Calculated properties

Within HSE06, the Ti(Hf)-V(O) associate in polar orthorhombic hafnia [Pca21] (charge -1, spin 1/2, on the O site with 4 Hf at a mean 2.18 Å, about C1 symmetry, nucleus: O with 3 Hf at 2.09 to 2.25 Å and 1 Ti at 2.13 Å, 2.13 Å from the atom with the most spin) (remark: the electron may be partly the host's own) is found to have a smallest-magnitude principal value of the ¹⁷O hyperfine tensor of -3.58 MHz, an intermediate-magnitude principal value of the ¹⁷O hyperfine tensor of 3.87 MHz, a ¹⁷O A-tensor eigenvalue of largest magnitude of 4.12 MHz and a core contribution to the ¹⁷O Fermi contact term of 0.61 MHz.
The La(Zr)-W(Hf) associate in ordered Hf0.5Zr0.5O2 [Pc] (polar orthorhombic phase, Hf and Zr in alternate (001) planes, charge 0, spin 1/2, about C1 symmetry, nucleus: O with 1 W at 1.94 Å, 1 Zr at 2.24 Å and 1 Hf at 2.25 Å, 1.94 Å from the atom with the most spin) was studied in HSE06, where its smallest-magnitude principal value of the ¹⁷O hyperfine tensor equals 8.77 MHz, its intermediate-magnitude principal value of the ¹⁷O hyperfine tensor equals 9.89 MHz, its ¹⁷O A-tensor eigenvalue of largest magnitude equals -18.2 MHz and its core contribution to the ¹⁷O Fermi contact term equals 4.90 MHz.